Computed values

At the PBEsol level, phosphorus atoms randomly occupying molybdenum lattice sites in cubic molybdenum (Mo) [#229] (concentration of 12.0 per 100 host sites) shows a shortest P–P distance of 2.65 angstrom, a closest P···Mo contact of 2.38 angstrom and a shortest Mo–Mo distance of 2.52 angstrom.
At the PBEsol level, phosphorus atoms randomly occupying ruthenium lattice sites in hexagonal ruthenium metal (Ru) [#194] (concentration of 12.0 per 100 host sites) shows a shortest P–P distance of 2.60 angstrom, a closest P···Ru contact of 2.26 angstrom and a shortest Ru–Ru distance of 2.50 angstrom.
At the PBEsol level, phosphorus atoms randomly occupying tungsten lattice sites in cubic wolfram (W) [#229] (concentration of 12.0 per 100 host sites) shows a shortest P–P distance of 2.69 angstrom, a closest P···W contact of 2.38 angstrom and a shortest W–W distance of 2.56 angstrom.
According to PBEsol, phosphorus atoms randomly occupying silicon lattice sites in cubic cobalt disilicide (CoSi2) [#225] (9% of Si sites, equivalent to 5.8 per 100 total lattice sites) has a shortest P–P distance of 2.71 angstrom, a closest P···Co contact of 2.21 angstrom, a closest P···Si contact of 2.59 angstrom, a shortest Co–Co distance of 3.48 angstrom, a closest Co···Si contact of 2.24 angstrom and a shortest Si–Si distance of 2.58 angstrom.